Relaxed structures from a DFT study of Pd on Si's site at the 90° Shockley partial in Si (Fd-3m)

They can include metastable forms and reference structures, such as a clean host or a free molecule. Learned potentials proposed many of the starting structures, and made any amorphous part.

The defect in the dipole's cell (PdSi575, charge +2), relaxed in r2SCAN:
576
Lattice="18.8433 -18.9121 -0.0004 21.0148 18.9121 -0.0003 0 0 15.3992" pbc="T T T"
Si 16.451 -12.986 0.046
Si 23.081 -12.988 0.049
Si 18.668 -12.201 0.041
Si 25.255 -12.15 0.042
Si 11.932 -9.842 0.031
Si 18.636 -9.837 0
Si 14.169 -9.043 -0.001
Si 9.705 -5.79 0.048
Si 30.756 3.408 0.048
Si 30.73 5.813 0.035
Si 32.956 6.675 0.044
Si 26.262 9.044 0.003
Si 21.789 9.846 -0.001
Si 28.496 9.853 0.032
Si 15.161 12.179 0.035
Si 21.756 12.209 0.039
Si 17.34 13.003 0.04
Si 23.973 12.992 0.049
Si 21.005 -16.152 0.102
Si 16.552 -15.349 0.086
Si 7.476 -6.659 0.052
Si 9.694 -3.374 0.07
Si 31.792 -2.862 0.071
Si 5.068 -2.752 0.109
Si 35.351 2.761 0.095
Si 8.646 2.897 0.132
Si 4.342 3.568 0.104
Si 17.235 15.358 0.09
Si 23.87 15.355 0.093
Si 19.416 16.162 0.098
Si 37.928 -0.393 0.187
Si 2.478 0.401 0.191
Si 35.662 0.402 0.239
Si 31.334 -0.578 0.266
Si 4.735 -0.396 0.261
Si 9.088 0.619 0.535
Si 11.358 0.629 1.425
Pd 29.322 -0.399 1.62
Si 15.744 -0.394 1.692
Si 24.715 0.383 1.697
Si 13.146 -3.473 1.825
Si 19.899 -3.538 1.831
Si 26.467 -3.528 1.846
Si 15.446 -2.741 1.821
Si 22.136 -2.736 1.824
Si 22.438 -0.388 1.752
Si 18.008 0.394 1.754
Si 18.289 2.745 1.816
Si 24.99 2.73 1.823
Si 11.774 2.912 1.784
Si 27.295 3.446 1.83
Si 20.526 3.546 1.828
Si 13.988 3.601 1.802
Si 14.05 5.942 1.844
Si 15.288 -9.838 1.929
Si 21.949 -9.834 1.923
Si 28.515 -9.789 1.87
Si 17.52 -9.055 1.919
Si 24.148 -9.019 1.914
Si 30.72 -6.76 1.862
Si 17.555 -6.689 1.878
Si 24.175 -6.668 1.879
Si 13.082 -5.855 1.88
Si 19.788 -5.9 1.871
Si 26.386 -5.883 1.863
Si 28.637 -2.679 1.868
Si 27.351 5.836 1.884
Si 20.635 5.908 1.869
Si 16.258 6.706 1.865
Si 22.869 6.693 1.878
Si 9.683 6.806 1.863
Si 16.279 9.053 1.906
Si 22.903 9.059 1.919
Si 11.895 9.83 1.867
Si 25.135 9.838 1.93
Si 18.478 9.854 1.916
Si 17.689 -16.141 2.019
Si 19.892 -15.349 2.018
Si 13.083 -13.018 1.976
Si 19.783 -12.99 1.972
Si 15.311 -12.211 1.965
Si 21.984 -12.193 1.966
Si 10.813 -9.027 1.957
Si 10.825 -6.622 1.961
Si 32.901 -5.957 1.956
Si 6.321 -5.891 1.982
Si 32.829 -3.621 2.016
Si 6.245 -3.518 2.021
Si 34.971 -2.758 2.02
Si 8.466 -2.651 2.031
Si 31.942 2.665 2.008
Si 5.437 2.767 2.04
Si 34.172 3.521 2.008
Si 7.568 3.662 2.044
Si 7.504 5.995 1.973
Si 29.6 6.624 1.954
Si 29.61 9.029 1.957
Si 18.439 12.212 1.959
Si 25.11 12.211 1.968
Si 20.641 13 1.969
Si 20.53 15.359 2.014
Si 22.732 16.148 2.024
Si 1.403 -0.403 2.108
Si 39.008 0.409 2.1
Si 34.527 -0.426 2.153
Si 5.804 0.419 2.209
Si 32.183 0.304 2.278
Si 8.085 -0.314 2.394
Si 12.373 -0.305 3.419
Si 27.927 0.163 3.488
Si 14.667 0.408 3.592
Si 12.023 -2.647 3.742
Si 19.089 -0.399 3.684
Si 25.659 -0.418 3.666
Si 21.349 0.404 3.685
Si 28.386 2.558 3.733
Si 14.997 2.753 3.719
Si 21.616 2.757 3.75
Si 17.22 3.539 3.743
Si 23.88 3.537 3.75
Si 10.772 3.761 3.734
Si 18.63 -9.843 3.849
Si 25.223 -9.818 3.844
Si 14.162 -9.052 3.849
Si 20.845 -9.053 3.841
Si 27.421 -9.04 3.797
Si 14.193 -6.669 3.809
Si 20.872 -6.694 3.803
Si 27.421 -6.717 3.787
Si 29.631 -6.018 3.772
Si 16.446 -5.903 3.798
Si 23.084 -5.895 3.798
Si 29.624 -3.7 3.751
Si 16.549 -3.537 3.753
Si 23.174 -3.543 3.763
Si 18.81 -2.751 3.752
Si 25.382 -2.756 3.754
Si 17.325 5.898 3.786
Si 23.978 5.902 3.797
Si 10.776 6.067 3.776
Si 12.995 6.75 3.772
Si 19.54 6.696 3.796
Si 26.233 6.662 3.807
Si 26.26 9.046 3.85
Si 12.995 9.073 3.792
Si 19.573 9.058 3.837
Si 15.194 9.845 3.831
Si 21.789 9.846 3.847
Si 16.547 -15.353 3.934
Si 16.446 -12.991 3.895
Si 23.079 -12.991 3.898
Si 18.664 -12.206 3.89
Si 25.254 -12.154 3.89
Si 11.923 -9.855 3.88
Si 7.476 -6.66 3.901
Si 9.705 -5.79 3.897
Si 9.695 -3.374 3.919
Si 35.344 2.757 3.942
Si 30.706 3.357 3.903
Si 30.706 5.78 3.89
Si 32.939 6.655 3.896
Si 28.496 9.853 3.881
Si 15.158 12.183 3.874
Si 21.756 12.209 3.888
Si 17.337 13.006 3.887
Si 23.973 12.992 3.897
Si 17.229 15.361 3.939
Si 23.87 15.354 3.94
Si 19.413 16.162 3.942
Si 21.004 -16.153 3.951
Si 31.762 -2.863 3.968
Si 5.069 -2.752 3.958
Si 37.906 -0.395 4.011
Si 2.478 0.4 4.038
Si 8.647 2.897 3.981
Si 4.341 3.566 3.953
Si 4.736 -0.396 4.109
Si 35.627 0.395 4.056
Si 31.252 -0.596 4.339
Si 9.09 0.619 4.384
Si 29.01 -0.625 5.344
Si 11.36 0.629 5.276
Si 15.744 -0.393 5.542
Si 22.381 -0.386 5.632
Si 18.008 0.394 5.604
Si 24.624 0.408 5.597
Si 11.775 2.912 5.634
Si 28.517 -9.792 5.72
Si 30.73 -6.765 5.709
Si 17.552 -6.691 5.729
Si 24.156 -6.696 5.727
Si 13.081 -5.855 5.729
Si 19.783 -5.902 5.723
Si 26.36 -5.925 5.708
Si 26.419 -3.59 5.676
Si 13.146 -3.474 5.675
Si 19.888 -3.541 5.687
Si 28.635 -2.908 5.68
Si 15.445 -2.74 5.671
Si 22.119 -2.738 5.684
Si 18.288 2.745 5.666
Si 24.966 2.746 5.682
Si 27.275 3.448 5.668
Si 20.525 3.546 5.677
Si 13.989 3.601 5.652
Si 27.341 5.839 5.724
Si 14.051 5.941 5.693
Si 20.635 5.908 5.718
Si 16.259 6.706 5.713
Si 22.868 6.693 5.725
Si 9.684 6.804 5.712
Si 11.899 9.827 5.712
Si 13.085 -13.016 5.825
Si 19.778 -12.995 5.821
Si 15.312 -12.21 5.814
Si 21.979 -12.202 5.816
Si 15.288 -9.838 5.778
Si 21.94 -9.845 5.772
Si 17.519 -9.056 5.769
Si 10.811 -9.029 5.806
Si 24.137 -9.04 5.764
Si 10.825 -6.623 5.81
Si 32.914 -5.969 5.807
Si 6.321 -5.891 5.831
Si 7.505 5.994 5.822
Si 29.593 6.621 5.804
Si 29.608 9.028 5.806
Si 16.279 9.053 5.751
Si 22.902 9.059 5.767
Si 25.134 9.839 5.778
Si 18.478 9.853 5.765
Si 18.439 12.211 5.806
Si 25.11 12.212 5.816
Si 20.641 13 5.816
Si 17.685 -16.144 5.866
Si 19.889 -15.354 5.866
Si 32.849 -3.636 5.873
Si 6.245 -3.518 5.87
Si 34.983 -2.753 5.875
Si 8.467 -2.651 5.88
Si 1.395 -0.404 5.947
Si 38.993 0.404 5.934
Si 31.949 2.662 5.861
Si 5.438 2.766 5.888
Si 34.173 3.525 5.856
Si 7.568 3.661 5.893
Si 20.529 15.36 5.86
Si 22.732 16.147 5.87
Si 34.598 -0.408 6.027
Si 5.806 0.419 6.056
Si 8.086 -0.314 6.243
Si 32.315 0.325 6.184
Si 12.375 -0.304 7.271
Si 28.022 0.315 7.315
Si 14.671 0.409 7.446
Si 19.069 -0.397 7.547
Si 25.735 -0.398 7.474
Si 27.419 -9.049 7.648
Si 27.42 -6.731 7.634
Si 29.641 -6.057 7.635
Si 16.446 -5.902 7.649
Si 23.092 -5.888 7.646
Si 29.649 -3.758 7.614
Si 16.545 -3.537 7.605
Si 23.194 -3.53 7.609
Si 18.803 -2.751 7.607
Si 25.414 -2.742 7.591
Si 12.024 -2.646 7.592
Si 21.317 0.411 7.558
Si 28.394 2.653 7.599
Si 14.997 2.755 7.572
Si 21.607 2.761 7.605
Si 17.222 3.538 7.594
Si 23.868 3.549 7.609
Si 10.772 3.76 7.583
Si 17.325 5.897 7.635
Si 10.777 6.065 7.627
Si 12.995 6.749 7.62
Si 19.542 6.695 7.647
Si 12.997 9.072 7.642
Si 16.45 -12.987 7.744
Si 23.078 -12.994 7.747
Si 18.667 -12.203 7.74
Si 25.253 -12.16 7.741
Si 11.926 -9.849 7.73
Si 18.632 -9.84 7.699
Si 25.221 -9.826 7.694
Si 14.164 -9.048 7.699
Si 20.847 -9.05 7.691
Si 14.193 -6.667 7.66
Si 20.878 -6.689 7.653
Si 9.705 -5.79 7.747
Si 30.715 5.796 7.74
Si 23.972 5.911 7.651
Si 26.228 6.665 7.655
Si 32.945 6.665 7.745
Si 26.259 9.048 7.697
Si 19.573 9.057 7.686
Si 15.198 9.838 7.681
Si 21.79 9.844 7.697
Si 28.495 9.854 7.73
Si 15.167 12.173 7.725
Si 21.756 12.208 7.736
Si 17.344 13.003 7.737
Si 23.973 12.989 7.747
Si 21.003 -16.154 7.798
Si 16.553 -15.349 7.784
Si 7.475 -6.658 7.751
Si 9.695 -3.374 7.769
Si 31.775 -2.884 7.813
Si 5.069 -2.753 7.806
Si 35.353 2.761 7.792
Si 8.646 2.896 7.831
Si 30.724 3.382 7.755
Si 4.341 3.564 7.802
Si 17.241 15.358 7.788
Si 23.87 15.353 7.789
Si 19.422 16.161 7.794
Si 37.939 -0.393 7.873
Si 2.476 0.398 7.879
Si 35.682 0.405 7.924
Si 4.734 -0.397 7.953
Si 31.325 -0.605 8.185
Si 9.088 0.618 8.234
Si 29.07 -0.618 9.136
Si 11.358 0.63 9.126
Si 15.745 -0.393 9.4
Si 24.671 0.407 9.42
Si 26.433 -3.584 9.519
Si 13.146 -3.472 9.527
Si 19.897 -3.538 9.535
Si 28.648 -2.895 9.506
Si 15.446 -2.739 9.525
Si 22.131 -2.734 9.529
Si 22.412 -0.384 9.469
Si 18.008 0.396 9.471
Si 18.288 2.747 9.521
Si 24.976 2.752 9.528
Si 11.774 2.913 9.485
Si 20.525 3.547 9.536
Si 27.273 3.49 9.527
Si 13.987 3.606 9.503
Si 14.048 5.948 9.548
Si 15.291 -9.835 9.628
Si 21.943 -9.842 9.622
Si 28.518 -9.797 9.571
Si 17.522 -9.053 9.619
Si 24.14 -9.037 9.613
Si 30.738 -6.786 9.57
Si 17.555 -6.688 9.579
Si 24.162 -6.691 9.575
Si 13.082 -5.853 9.58
Si 19.787 -5.899 9.573
Si 26.368 -5.922 9.553
Si 20.635 5.909 9.572
Si 27.34 5.865 9.581
Si 16.258 6.704 9.564
Si 22.869 6.694 9.583
Si 9.684 6.8 9.563
Si 16.28 9.049 9.603
Si 22.902 9.06 9.621
Si 11.903 9.812 9.571
Si 25.136 9.834 9.632
Si 18.479 9.851 9.615
Si 17.693 -16.14 9.715
Si 19.894 -15.351 9.716
Si 13.089 -13.011 9.674
Si 19.782 -12.992 9.671
Si 15.316 -12.207 9.663
Si 21.982 -12.199 9.666
Si 10.813 -9.024 9.656
Si 10.826 -6.62 9.66
Si 32.92 -5.982 9.656
Si 6.32 -5.89 9.681
Si 32.864 -3.652 9.717
Si 6.243 -3.517 9.72
Si 34.993 -2.757 9.722
Si 8.465 -2.651 9.73
Si 31.961 2.664 9.709
Si 5.435 2.765 9.739
Si 34.182 3.529 9.705
Si 7.566 3.659 9.743
Si 7.504 5.991 9.673
Si 29.597 6.633 9.653
Si 29.61 9.035 9.656
Si 18.442 12.208 9.657
Si 25.11 12.209 9.668
Si 20.644 12.998 9.667
Si 20.535 15.357 9.711
Si 22.737 16.146 9.721
Si 1.414 -0.403 9.801
Si 39.026 0.411 9.788
Si 34.628 -0.408 9.874
Si 5.799 0.417 9.906
Si 32.35 0.324 10.031
Si 8.082 -0.314 10.092
Si 12.37 -0.304 11.121
Si 28.058 0.327 11.109
Si 25.771 -0.393 11.309
Si 14.662 0.41 11.295
Si 25.429 -2.735 11.434
Si 12.021 -2.646 11.442
Si 19.102 -0.397 11.401
Si 21.368 0.404 11.416
Si 28.406 2.66 11.438
Si 14.995 2.755 11.421
Si 17.218 3.541 11.446
Si 10.771 3.762 11.435
Si 18.636 -9.836 11.549
Si 25.223 -9.822 11.543
Si 14.168 -9.045 11.549
Si 20.851 -9.046 11.541
Si 27.421 -9.045 11.496
Si 14.197 -6.663 11.51
Si 20.884 -6.685 11.502
Si 27.425 -6.725 11.481
Si 29.644 -6.042 11.482
Si 16.45 -5.899 11.499
Si 23.098 -5.882 11.493
Si 29.657 -3.739 11.453
Si 16.553 -3.534 11.455
Si 23.206 -3.524 11.456
Si 18.815 -2.749 11.458
Si 21.62 2.758 11.458
Si 23.883 3.538 11.466
Si 17.324 5.9 11.488
Si 23.979 5.903 11.505
Si 10.775 6.067 11.48
Si 19.54 6.698 11.499
Si 26.234 6.66 11.52
Si 12.992 6.755 11.48
Si 12.992 9.079 11.509
Si 19.573 9.059 11.538
Si 15.198 9.834 11.533
Si 21.789 9.846 11.549
Si 16.562 -15.344 11.633
Si 16.455 -12.982 11.594
Si 23.079 -12.992 11.598
Si 18.671 -12.199 11.59
Si 25.254 -12.157 11.591
Si 11.93 -9.844 11.58
Si 7.475 -6.657 11.601
Si 9.704 -5.789 11.597
Si 9.693 -3.373 11.619
Si 35.364 2.767 11.639
Si 30.734 3.393 11.597
Si 30.721 5.804 11.587
Si 32.951 6.671 11.594
Si 26.261 9.045 11.557
Si 28.495 9.857 11.581
Si 15.169 12.166 11.577
Si 21.756 12.209 11.589
Si 17.345 12.999 11.587
Si 23.974 12.99 11.599
Si 17.246 15.353 11.636
Si 23.87 15.354 11.642
Si 19.426 16.159 11.642
Si 21.003 -16.153 11.651
Si 31.793 -2.89 11.65
Si 5.068 -2.752 11.659
Si 37.964 -0.392 11.717
Si 2.476 0.399 11.74
Si 8.645 2.897 11.682
Si 4.34 3.565 11.653
Si 4.734 -0.396 11.81
Si 35.721 0.413 11.759
Si 31.361 -0.608 12.01
Si 9.085 0.619 12.084
Si 29.109 -0.597 12.934
Si 11.355 0.629 12.976
Si 15.743 -0.393 13.242
Si 28.657 -2.869 13.347
Si 22.473 -0.387 13.336
Si 18.007 0.395 13.308
Si 24.768 0.387 13.303
Si 11.773 2.911 13.335
Si 28.515 -9.786 13.424
Si 17.561 -6.684 13.429
Si 24.166 -6.686 13.423
Si 30.719 -6.74 13.44
Si 13.082 -5.853 13.429
Si 19.794 -5.896 13.423
Si 26.372 -5.913 13.398
Si 26.445 -3.575 13.365
Si 13.146 -3.472 13.375
Si 19.909 -3.534 13.386
Si 15.445 -2.739 13.371
Si 22.149 -2.732 13.381
Si 18.288 2.746 13.368
Si 24.996 2.737 13.386
Si 27.298 3.445 13.393
Si 20.526 3.547 13.381
Si 13.987 3.601 13.353
Si 27.354 5.839 13.444
Si 14.05 5.941 13.397
Si 20.635 5.909 13.42
Si 16.257 6.707 13.416
Si 22.869 6.694 13.431
Si 9.683 6.808 13.415
Si 11.892 9.846 13.433
Si 13.097 -13.002 13.523
Si 19.781 -12.991 13.522
Si 15.322 -12.201 13.513
Si 21.982 -12.197 13.516
Si 15.295 -9.83 13.478
Si 21.945 -9.84 13.472
Si 10.814 -9.024 13.506
Si 17.526 -9.049 13.469
Si 24.142 -9.032 13.462
Si 10.826 -6.62 13.51
Si 32.92 -5.985 13.504
Si 6.32 -5.89 13.532
Si 31.976 2.685 13.546
Si 7.505 5.996 13.524
Si 29.602 6.632 13.503
Si 29.61 9.035 13.505
Si 16.279 9.053 13.458
Si 22.903 9.059 13.47
Si 25.135 9.838 13.483
Si 18.478 9.853 13.467
Si 18.441 12.21 13.51
Si 25.11 12.212 13.519
Si 20.641 13.001 13.52
Si 17.69 -16.141 13.569
Si 19.892 -15.351 13.568
Si 32.865 -3.662 13.559
Si 6.244 -3.517 13.571
Si 34.994 -2.761 13.566
Si 8.465 -2.651 13.581
Si 5.437 2.768 13.59
Si 34.194 3.541 13.551
Si 7.567 3.663 13.594
Si 20.531 15.36 13.565
Si 22.733 16.148 13.574
Si 1.404 -0.402 13.66
Si 34.672 -0.407 13.694
Si 39.008 0.408 13.653
Si 5.803 0.419 13.759
Si 32.427 0.357 13.816
Si 8.083 -0.314 13.944
Si 12.371 -0.305 14.969
Si 28.304 0.239 15.02
Si 14.666 0.408 15.143
Si 19.09 -0.398 15.236
Si 25.914 -0.425 15.199
Si 21.349 0.404 15.241
Si 27.421 -9.027 15.35
Si 27.422 -6.702 15.337
Si 16.449 -5.899 15.347
Si 23.104 -5.88 15.345
Si 16.55 -3.535 15.302
Si 23.218 -3.524 15.309
Si 18.811 -2.749 15.302
Si 25.448 -2.741 15.293
Si 12.023 -2.647 15.292
Si 28.465 2.627 15.321
Si 14.996 2.753 15.27
Si 21.618 2.757 15.302
Si 17.219 3.539 15.294
Si 23.882 3.538 15.308
Si 10.771 3.762 15.284
Si 17.325 5.898 15.337
Si 10.775 6.067 15.328
Si 19.54 6.697 15.347
Si 12.994 6.751 15.324
Si 12.994 9.074 15.347
Si 25.225 -9.813 15.394
Si 20.852 -9.045 15.391
Si 14.197 -6.663 15.359
Si 20.888 -6.684 15.353
Si 29.619 -5.961 15.355
Si 29.618 -3.624 15.353
Si 23.979 5.902 15.35
Si 26.235 6.658 15.365
Si 19.573 9.059 15.388
Si 15.195 9.843 15.386
